First-principles data

acetone adsorbed on amorphous SiO2 with 4.1 OH per nm², molecular adsorption, coverage 0.69 nm⁻²; rev-vdW-DF2//r2SCAN+rVV10 (remark: the same calculation in r2SCAN+rVV10 missed its lab check; one small patch, and a learned potential made the glass; the surface is metastable, as it has a lower form; at best metastable, as a reacted form is lower in r2SCAN+rVV10); adsorption energy (negative if bound) -1.14 eV
N_O defect in melt-quenched amorphous InGaZnO4 (quench rate: 270 K/ps), in place of an O atom that was bonded to two Zn (1.87, 1.98 Å) and two In (2.08, 2.22 Å); HSE06 (remark: a learned potential made the glass; not checked against measurements, and a related check on crystals missed; a single hole may be bound too weakly; one site in one model; includes a lasting rearrangement of the glass); effective correlation energy U -0.60 eV